First-principles data

Crystal  Space group  Case  Method  Remark  Result
trigonal As1 C1 Nb1 Zr1  P-3m1, No. 164  neutral As(C) (next to 6 Nb), 32-atom supercell  hybrid DFT (HSE06)  -  DOS near EF (about ±0.4 eV) 0.217 states/eV per atom
monoclinic Cu2 Mg8 Ni1 Pd5  P2/m, No. 10  -  hybrid DFT (HSE06)  -  DOS near EF (about ±0.4 eV) 0.319 states/eV per atom
CoSn2  I4/mcm  Ru substituting for Co, 1 in 8  DFT-PBEsol  -  DOS near EF (about ±0.4 eV) 0.578 states/eV per atom
rhombohedral C2 Hf1 N3 Ti4  R3m, No. 160  Sn(Ti) (site 3 of 4), sublattice concentration 1/16  r2SCAN+SOC  -  DOS near EF (about ±0.4 eV) 0.325 states/eV per atom
tetragonal Al1 La2 Pd3 Zn4  P-4m2, No. 115  -  DFT-PBEsol  -  DOS near EF (about ±0.4 eV) 0.551 states/eV per atom
Y4InS2  P21/m  neutral S interstitial, 28-atom cell  HISS  -  DOS near EF (about ±0.4 eV) 0.440 states/eV per atom
2Ha-tantalum diselenide  -  Fe(Ta), sublattice concentration 1/8  optB88-vdW  -  DOS near EF (about ±0.4 eV) 0.515 states/eV per atom; spin polarisation in the vicinity of the Fermi level -0.48 %; net spin magnetisation per cell 0.662 Bohr magnetons; max. atomic spin moment ms 0.143 Bohr magnetons
Ba3Pd7In2  C2/m  Tl substituting for In, 1 in 6  DFT (r2SCAN)  -  DOS near EF (about ±0.4 eV) 0.411 states/eV per atom
ZnIn7  Fm-3m  Ni substituting for Zn, 1 in 4  MS1  -  DOS near EF (about ±0.4 eV) 0.497 states/eV per atom
tetragonal Ir4 Nb1 Si3 Y2  P-4m2, No. 115  -  DFT (r2SCAN)  -  DOS near EF (about ±0.4 eV) 0.550 states/eV per atom
SrIn4Ga3  P4/mmm  Tl substituting for Ga (5-fold site), 1 in 12  MS0  -  DOS near EF (about ±0.4 eV) 0.334 states/eV per atom
LiBa2PtO6  Fm-3m  -  vdW-DF3-opt1  -  DOS near EF (about ±0.4 eV) 0.715 states/eV per atom
L12 Fe₃Ga  -  Mo(Fe), sublattice concentration 1/24  HSE12  -  DOS near EF (about ±0.4 eV) 0.308 states/eV per atom; spin polarisation in the vicinity of the Fermi level -26.70 %; net spin magnetisation per cell 63.66 Bohr magnetons; max. atomic spin moment ms 3.064 Bohr magnetons
NbVInC  P-3m1  Mo substituting for Nb, 1 in 8  r2SCAN+rVV10  doubtful: the average over energy may be far from the value at the Fermi level itself, and can even change the other way  DOS near EF (about ±0.4 eV) 0.565 states/eV per atom
triclinic Mn1 S4 V1  P-1, No. 2  -  r2SCAN+rVV10  -  DOS near EF (about ±0.4 eV) 0.338 states/eV per atom; spin polarisation in the vicinity of the Fermi level 80.67 %; max. atomic spin moment ms 3.189 Bohr magnetons
tetragonal Mg3 Pd4 Ta1  P4/mmm, No. 123  -  DFT (r2SCAN)  -  DOS near EF (about ±0.4 eV) 0.404 states/eV per atom
hexagonal Sc5 Si3  P6₃/mcm, No. 193  As(Sc) (8-fold site), sublattice concentration 1/20  DFT-PBEsol  -  DOS near EF (about ±0.4 eV) 0.708 states/eV per atom
monoclinic Ba4 Ge2 O1  P2₁/m, No. 11  -  r2SCAN+SOC  -  DOS near EF (about ±0.4 eV) 0.289 states/eV per atom
Rh3Co7  P-6m2  Ru substituting for Co (site 2 of 4), 14.3% Ru  PBEsol+SOC  -  DOS near EF (about ±0.4 eV) 1.268 states/eV per atom; net spin magnetisation per cell 11.04 Bohr magnetons; max. atomic spin moment ms 1.778 Bohr magnetons; largest single-atom μ_orb (magnitude) 0.092 Bohr magnetons
orthorhombic Au2 Cu3 Pd3  Pmmm, No. 47  Pt(Pd) (site 2 of 3), sublattice concentration 1/12  r2SCAN+rVV10  -  DOS near EF (about ±0.4 eV) 0.469 states/eV per atom
monoclinic Ga2 La3 Ni4  C2/m, No. 12  Cd(Ga), sublattice concentration 1/6  MGGAC  -  DOS near EF (about ±0.4 eV) 0.766 states/eV per atom
hexagonal Ba4 In6 Sr1  P-6m2, No. 187  Ga(In) (10-fold site), sublattice concentration 1/18  DFT-PBEsol  -  DOS near EF (about ±0.4 eV) 0.695 states/eV per atom
tetragonal Co1 Fe6 Pt1  P4/mmm, No. 123  -  DFT (r2SCAN)  -  DOS near EF (about ±0.4 eV) 0.420 states/eV per atom; spin polarisation in the vicinity of the Fermi level -40.30 %; max. atomic spin moment ms 3.095 Bohr magnetons
orthorhombic Ir1 Ru5 Ti6  Immm, No. 71  Hf(Ti) (next to 2 Ir and 6 Ru), sublattice concentration 1/12  r2SCAN+rVV10  -  DOS near EF (about ±0.4 eV) 0.441 states/eV per atom
Ta3MoZn8  P3m1  -  hybrid DFT (HSE06)  -  DOS near EF (about ±0.4 eV) 0.268 states/eV per atom
trigonal Se4 Ta1 Zr1  P-3m1, No. 164  Bi(Se) (next to 3 Ta), sublattice concentration 1/16  r2SCAN+D3(BJ)  -  DOS near EF (about ±0.4 eV) 0.351 states/eV per atom
triclinic S7 Sn2 Te1 W2  P1, No. 1  -  r2SCAN+rVV10  -  DOS near EF (about ±0.4 eV) 0.324 states/eV per atom; GH 14.31 GPa; Hill-averaged Young's modulus 37.70 GPa; maximum phonon frequency at Γ (simulation cell) 389.7 cm⁻¹; alloy formation enthalpy from the Cm parent compounds WSnTe₄ and WSnS₄ 1.915 meV/atom; ν_VRH 0.317
tetragonal In1 Pd2 Th2  P4/mbm, No. 127  Ga(In), sublattice concentration 1/6  DFT (r2SCAN)  -  DOS near EF (about ±0.4 eV) 0.656 states/eV per atom
La2Rh4Ga3Al  C222  Hg substituting for Ga (5-fold site), 1 in 9  MGGAC  -  DOS near EF (about ±0.4 eV) 0.528 states/eV per atom
TaW3S3Se5  Cm  neutral Ta-on-W antisite (next to 1 S and 5 Se), 24-atom cell  hybrid DFT (HSE06)  -  DOS near EF (about ±0.4 eV) 0.330 states/eV per atom
tetragonal Ga5 Rh1 Sc1  P4/mmm, No. 123  Pd(Rh), sublattice concentration 1/4  HSE03  -  DOS near EF (about ±0.4 eV) 0.256 states/eV per atom
hexagonal Cu3 Ir1 Rh3  P6₃/m, No. 176  neutral V(Rh), 28-atom supercell  hybrid DFT (HSE06)  -  DOS near EF (about ±0.4 eV) 0.689 states/eV per atom